Calculated properties

According to RPBE, a single Mo adatom on Cu(111) with Mg in a quarter of its top layer (remark: the same calculation in r2SCAN+rVV10 missed its lab check on metal adatoms; the added element's arrangement is assumed) has an adsorption energy from the free atom (negative if bound) of -2.352 eV. According to GGA-PBEsol, a single Mo atom adsorbed on the Ru(0001) surface at 1/4 ML S coverage (remark: the same calculation in r2SCAN+rVV10 missed its lab check on metal adatoms; the added element's arrangement is assumed) has an adsorption energy from the free atom (negative if bound) of -5.960 eV. According to GGA-PBEsol, a single Mo adatom on the W(110) surface alloy with 25 at.% Bi in the outermost layer (remark: the same calculation in r2SCAN+rVV10 missed its lab check on metal adatoms; the adatom is metastable, as it's lower once it enters or rearranges the surface; the added element's arrangement is assumed) has an adsorption energy from the free atom (negative if bound) of -5.110 eV. At the rev-vdW-DF2 level, isolated W_ad on Cl:Si(100)-(2×1) (one Si–Cl bond per dimer atom) (remark: the same calculation in r2SCAN+rVV10 missed its lab check on metal adatoms; the adatom is metastable, as it's lower once it enters or rearranges the surface; it lies within the top layers, so is no ordinary adatom) shows an adsorption energy from the free atom (negative if bound) of -4.303 eV. According to r2SCAN+rVV10, a single Cu adatom on Ta(110) covered by one pseudomorphic Ru layer (remark: this method missed its lab check on metal adatoms; the slab's magnetism may be an artefact; the clean slab's structure differs between functionals; the added element's arrangement is assumed) has an adsorption energy from the free atom (negative if bound) of -3.820 eV. At the GGA-PBEsol level, a single Ru adatom on two layers of pseudomorphic Ta on Mo(110) (remark: the same calculation in r2SCAN+rVV10 missed its lab check on metal adatoms; the added element's arrangement is assumed) shows an adsorption energy from the free atom (negative if bound) of -7.407 eV. According to r2SCAN+rVV10, a single Mo adatom on Co(0001) with Zn in a quarter of its top layer (remark: this method missed its lab check on metal adatoms; the added element's arrangement is assumed) has an adsorption energy from the free atom (negative if bound) of -3.119 eV.